Q: What does r2SCAN + Landauer transport give for interstitial O at an asymmetric Σ75 (3 -4 0)/(2 -11 10) GB in fcc Rh, 52.2° (MLIP stability rank 84/164 (rank 1 most stable), solute coverage 0.92 atoms/nm²) (remark: this method missed its lab check on pure metals' clean boundaries)?
A: The specific resistance added to the clean boundary's is 0.037 fΩ m², the specific resistance is 0.451 fΩ m², the mean electron reflection probability (incident from the (3 -4 0) grain) is 51.4 %, the mean electron reflection probability (incident from the (2 -11 10) grain) is 51.0 % and the Landauer conductance per area is 1.136 ×10¹⁵ S/m².

Q: What does PBEsol + Landauer transport give for Si substituting for Ti at the asymmetric 82° grain boundary (-1 3 -2)/(-1 0 1) in C54 TiSi2 (lowest arrangement found, 4.97 antisite atoms per nm², with a the shortest axis and c the longest) (remark: the same calculation in r2SCAN missed its lab check on pure metals' clean boundaries; includes any change in the boundary's own structure)?
A: The specific resistance added to the clean boundary's is 0.51 fΩ m².

Q: What does r2SCAN + Landauer transport give for interstitial oxygen at an asymmetric 22° grain boundary in hexagonal close-packed ruthenium, boundary planes (10 -9 -1 7)/(5 -11 6 7) (MLIP stability rank 26/136 (rank 1 most stable), solute coverage 0.84 atoms/nm²) (remark: this method missed its lab check on pure metals' clean boundaries; the solute changed the boundary's structure)?
A: The specific resistance added to the clean boundary's is -0.014 fΩ m², the specific resistance is 0.648 fΩ m², the mean electron reflection probability (incident from the (10 -9 -1 7) grain) is 50.2 %, the mean electron reflection probability (incident from the (5 -11 6 7) grain) is 51.3 % and the Landauer conductance per area is 0.7829 ×10¹⁵ S/m².

Q: What does LDA + Landauer transport give for Ru at the Σ5 (310)[001] symmetric tilt grain boundary of Cu (fcc) (replacing Cu, 2.47 solute atoms per nm²) (remark: the same calculation in r2SCAN missed its lab check on pure metals' clean boundaries; what a magnetic solute adds depends strongly on the functional; the functionals differ on the solute's moment; may not be converged; its magnetic state is unsure)?
A: The specific resistance added to the clean boundary's is 0.298 fΩ m², the specific resistance is 0.446 fΩ m², the mean electron reflection probability is 33.9 % and the Landauer conductance per area is 0.7588 ×10¹⁵ S/m².

Q: What does LAK + Landauer transport give for bcc Mo asymmetric Σ75 (3 -4 0)/(2 -11 10) GB, 52.2° misorientation, with interstitial O (MLIP stability rank 2/142 (rank 1 most stable), solute coverage 0.67 atoms/nm²) (remark: the same calculation in r2SCAN missed its lab check on pure metals' clean boundaries)?
A: The specific resistance added to the clean boundary's is 0.016 fΩ m², the specific resistance is 1.02 fΩ m², the mean electron reflection probability (incident from the (3 -4 0) grain) is 53.9 %, the mean electron reflection probability (incident from the (2 -11 10) grain) is 53.2 % and the Landauer conductance per area is 0.5277 ×10¹⁵ S/m².

Task: estimate the PBEsol + Landauer transport result for the H interstitial at the (101) twin boundary of MnP-type NiSi (GB solute coverage = 1.98 atoms nm⁻²) (remark: the same calculation in r2SCAN missed its lab check on pure metals' clean boundaries; a lower structure may exist; may not be converged).
Answer: specific resistance added to the clean boundary's -0.3 fΩ m², specific resistance 1.31 fΩ m², mean electron reflection probability 45.3 % and Landauer conductance per area 0.3459 ×10¹⁵ S/m²

Q: What does PBEsol + Landauer transport give for the N interstitial at the Σ5 (210)[001] symmetric tilt GB of L12 Al3Sc (GB solute coverage = 2.68 atoms nm⁻²) (remark: the same calculation in r2SCAN missed its lab check on pure metals' clean boundaries; may not be converged)?
A: The specific resistance added to the clean boundary's is 0.22 fΩ m², the specific resistance is 1.70 fΩ m², the mean electron reflection probability is 49.6 % and the Landauer conductance per area is 0.2917 ×10¹⁵ S/m².

Task: estimate the r2SCAN + Landauer transport result for interstitial O at the Σ9 (221)[1-10] symmetric tilt grain boundary in fluorite CoSi2 (GB solute coverage = 0.79 atoms nm⁻²) (remark: this method missed its lab check on pure metals' clean boundaries; may not be converged).
Answer: specific resistance added to the clean boundary's -0.1 fΩ m², specific resistance 1.88 fΩ m², mean electron reflection probability 60.5 % and Landauer conductance per area 0.3212 ×10¹⁵ S/m²

Q: What does LDA + Landauer transport give for substitutional Co on the Si site at the (112)[1-10] symmetric tilt grain boundary of C11b MoSi2 (GB solute coverage = 1.22 atoms nm⁻²) (remark: the same calculation in r2SCAN missed its lab check on pure metals' clean boundaries; what a magnetic solute adds depends strongly on the functional; the functionals differ on the solute's moment; may not be converged; sensitive to the cell, as the crystal has few channels; its magnetic state is unsure)?
A: The specific resistance added to the clean boundary's is 22.0 fΩ m², the specific resistance is 35.7 fΩ m², the mean electron reflection probability is 83.8 % and the Landauer conductance per area is 0.02348 ×10¹⁵ S/m².

Task: estimate the LAK + Landauer transport result for C_i at the Σ3 (112)[1-10] STGB in CsCl-type NiAl (GB solute coverage = 4.98 atoms nm⁻²) (remark: the same calculation in r2SCAN missed its lab check on pure metals' clean boundaries).
Answer: specific resistance added to the clean boundary's 0.5 fΩ m², specific resistance 0.806 fΩ m², mean electron reflection probability 45.7 % and Landauer conductance per area 0.5674 ×10¹⁵ S/m²

Task: estimate the PBEsol + Landauer transport result for Al at the Σ5 (310)[001] symmetric tilt grain boundary of Ir (fcc) (replacing Ir, 4.28 solute atoms per nm²) (remark: the same calculation in r2SCAN missed its lab check on pure metals' clean boundaries; may not be converged).
Answer: specific resistance added to the clean boundary's 0.246 fΩ m², specific resistance 1.03 fΩ m², mean electron reflection probability 67.9 % and Landauer conductance per area 0.6596 ×10¹⁵ S/m²

Q: What does PBEsol + Landauer transport give for the Σ9 (221)[1-10] symmetric tilt grain boundary in CsCl-type RuAl doped with interstitial oxygen (GB solute coverage = 3.75 atoms nm⁻²) (remark: the same calculation in r2SCAN missed its lab check on pure metals' clean boundaries; may not be converged)?
A: The specific resistance added to the clean boundary's is 0.308 fΩ m², the specific resistance is 1.13 fΩ m², the mean electron reflection probability is 60.9 % and the Landauer conductance per area is 0.5401 ×10¹⁵ S/m².